Computed values

Q: What does r²SCAN+rVV10 give for the band of the antisymmetric deformation of GeH3 bonded to Ge (2 modes per cell) at the reacting site after the step GeH4(g) + Cl* → GeH3* + HCl(g) (at a surface Ge atom next to Si) on Cl-covered Si(001)-2×1 (2.4 nm² cell) (remark: the product may have lower forms)?
A: The intensity-weighted ⟨ν̃_harm⟩ is 870 cm-1 and the harmonic wavenumber with deuterium substituted for hydrogen is 619 cm-1.